Calculated properties

## Fe2Ir9Cu intermetallic in No. 123
r2SCAN meta-GGA results
magnetic moment: 0.0 μB/atom

## FeNi9Sn2 intermetallic in No. 123
r2SCAN meta-GGA results
magnetic moment: 0.5 μB/atom

## SrAg2AuBr8 in P2/m
r2SCAN+rVV10 results
magnetic moment: 0.1 μB/atom

## Ti4FeRu5 intermetallic in No. 123
r2SCAN meta-GGA results
magnetic moment: 0.0 μB/atom

## europium zinc nickel oxide Eu2ZnNiO6 in No. 14
r2SCAN+U results
magnetic moment: 1.2 μB/atom

## KSrPtO3 in C2/m
r2SCAN meta-GGA results
magnetic moment: 0.0 μB/atom

## Mg8CoAg2 intermetallic in No. 71
r2SCAN meta-GGA results
magnetic moment: 0.0 μB/atom

## VCr4Al intermetallic in No. 123
r2SCAN meta-GGA results
magnetic moment: 0.5 μB/atom